Calculations on Mg substituting for B in h-BN (at the measured lattice, charge -1, atom: N with 2 B at 1.39 Å and 1 Mg at 1.88 Å, 1.7 Å from the defect) with HSE06 ΔSCF on r²SCAN geometries (remark: such values missed their lab check) yield a ΔBE(N 1s) vs. defect-free bulk of -3.37 eV. With r²SCAN ΔSCF, we obtain for a C interstitial in β-Si3N4 (charge +4, atom: N with 1 C at 1.38 Å and 3 Si at 1.91 to 1.95 Å, 1.4 Å from the defect) (remark: such values missed their lab check) a N 1s binding energy shift with respect to the corresponding site in the pristine bulk of 4.81 eV, a N 1s core-level binding energy shift relative to the average over N sites in the perfect crystal of 4.51 eV, an initial-state component of the nitrogen 1s XPS chemical shift, referenced to the same crystallographic site in the defect-free host of 5.02 eV and a ΔEB(N 1s) due to final-state effects (vs. the same site in the pristine host) of -0.21 eV. With HSE06 ΔSCF on r²SCAN+rVV10 geometries, we obtain for an N atom (in C11H24N3Zr; bonded to 2 C and Zr, and to Ga of the surface) of reacted ZrCp(NMe2)3 (turned into C11H24N3Zr (with H from the slab, on Ga and O)) on amorphous InGaZnO4 surface at a coverage of 6.9 OH per nm² (coverage 0.86 per nm²) (remark: not checked against measurements; one small patch, and a learned potential made the glass; the surface is metastable, as it has a lower form; other products may be lower) a N 1s binding energy shift with respect to N bound to 2 C and one Zr in gas-phase CpZr(NMe2)3 of 0.88 eV. Calculations on an N atom (in Cl3H3MoN2; bonded to 2 H and N; donating an H bond to O) of the adsorbed product of the step O-MoCl4* + N2H4 → O-MoCl3(NHNH2)* + HCl (earlier: MoCl5 binds at O-H and loses Cl as HCl) on (101) surface of α-cristobalite SiO2 with a single-silanol density of 4.9 nm⁻² (coverage 0.61 per nm²) with PBEsol ΔSCF on r²SCAN+rVV10 geometries (remark: not checked against measurements; the product may have lower forms) yield a N 1s XPS chemical shift referenced to the N atom bonded to N and 2 H in the free N2H4 molecule of -0.23 eV. Calculations on an N atom (bonded to 2 Si at 1.75 to 1.78 Å and 1 Ga at 1.98 Å; 2.7 Å from the defect's centre; 1.3 Å into the amorphous Si3N4 from the interface at the Ga face (0001) of GaN) at an N vacancy (charge -1; 1.5 Å into the amorphous Si3N4 from the interface at the Ga face (0001) of GaN) in a stack of GaN/Si3N4 heterostructure formed on the polar surfaces of GaN with r²SCAN ΔSCF on HSE06 geometries (remark: atoms' shifts narrowly missed their lab check; one small model of the interface; a bond of the stack has broken; includes this model's interface dipole) yield a N 1s binding energy shift referenced to the average in the interior of defect-free GaN of -0.71 eV. Calculations on an N atom (in N2; bonded to N) of reacted N2O (split into N2 (on Co) and O (on Co)) on bare (0001)-oriented cobalt surface (coverage 1.19 per nm²) with RPBE ΔSCF on r²SCAN+rVV10 geometries (remark: not checked against measurements; other products may be lower) yield a core-level N 1s binding-energy shift (relative to N bonded to N and O in gaseous N2O, after adding the adsorbate-free surface's work function) of -8.62 eV. With HSE06 ΔSCF, we obtain for an N atom (bonded to 1 Al at 1.88 Å and 3 Ga at 1.91 to 2.03 Å; 0.8 Å into the Al0.25Ga0.75N from the interface at the N face (000-1) of Al0.25Ga0.75N) in a stack of Al0.25Ga0.75N/SiO2 heterostructure formed on the polar surfaces of Al0.25Ga0.75N (remark: atoms' shifts narrowly missed their lab check; one small model of the interface) a ΔBE(N 1s) vs. the Al0.25Ga0.75N interior mean of -0.03 eV. With RPBE ΔSCF on r²SCAN+rVV10 geometries, we obtain for an N atom (bonded to 3 C, and to Ti of the surface) of intact adsorbed NMe3 on bare TiN(100) surface (coverage 0.86 per nm²) (remark: not checked against measurements; the hole is probably overscreened in this small cell) a core-level N 1s binding-energy shift (relative to N bonded to 3 C in gaseous NMe3, after adding the adsorbate-free surface's work function) of -0.75 eV.